Simulation summary

Crystal & Symmetry & System & Functional & Work function [eV] \\
\hline
Ni₂B(100) surface & Fm3̄m & no spin & r2SCAN & 5.44 \\
MnCo₂B(011) surface & Pnma & - & r2SCAN & 4.14 \\